First-principles data

compound  symmetry  functional  remark  magnetic moment per atom [μB/atom]
LaYCo2C2  P-4m2  r²SCAN  -  0.00
Ba2LaAg2  Pmma  r²SCAN  the magnetic order is undecided  0.01
Fe3GaO6  Cm  r2SCAN+U  -  0.50
Y2Cu2O5  Pmmn  r2SCAN+U  -  0.00
BiPd2ZrS6  P2/m  r2SCAN+rVV10  -  0.02
MgGa2SiAs4  P-42m  r2SCAN+rVV10  -  0.00
Ga2TiO4Se  Pnma  r2SCAN+U+rVV10  -  0.00
Ca3HfO5  P63/mmc  r²SCAN  -  0.00
cobalt(II) selenide  P-3m1  r2SCAN+rVV10  the magnetic order is undecided  0.00
iron digermanide  Pmmm  r²SCAN  -  0.59
NiV2Cl6  C2/m  r2SCAN+U  -  0.00
V9Os3Ir2B22  P-6m2  r²SCAN  -  0.00
LaHfAsO6  P312  r2SCAN+rVV10  -  0.00
MgNi3O6  Cmmm  r²SCAN  -  0.00
La2PdS5  P-1  r2SCAN+rVV10  -  0.00
AuSnO(BO3)  P-1  r2SCAN+rVV10  -  0.00